Simulation summary

crystal & theory & μ_tot [D] \\
\hline
gaseous SiCl(NH2)3 & ωB97X-D3(BJ) & 2.49 \\